Simulation summary

| crystal | space group | case | theory | result |
|---|---|---|---|---|
| trigonal MgPb3Sn2Se6 | P3m1 | +1% uniaxial strain along [11-20] | LDA | E_strained − E_unstrained 0.562 meV atom⁻¹; axial stress under uniaxial loading (tensile positive) 0.676 GPa |
| C6H4ClNO2 | P1 | at 2 GPa | rVV10 | electron effective mass 2.84 m0 |